full-Heusler Fe<sub>2</sub>TiSi / r²SCAN / density: 6.93 g/cm³ / energy above competing phases: -37 meV/atom / cohesive energy: 5.20 eV/atom